## GdInO3 (Pnma)
HSE06 results
theoretical least direct gap: 4.23 eV

## pyrite-type CdSe2
HSEsol results
theoretical least direct gap: 1.66 eV
density: 6.26 g/cm³
energy above competing phases: 41 meV/atom

## ordered Mg0.75Zn0.25Te (P-43m, #215)
HSE06 results
theoretical least direct gap: 2.77 eV
theoretical band gap with spin-orbit coupling: 2.48 eV

## In2TeSe (P-6m2)
HSEsol results
theoretical least direct gap: 0.72 eV
theoretical band gap with spin-orbit coupling: 0.59 eV
density: 5.62 g/cm³
energy above competing phases: 20 meV/atom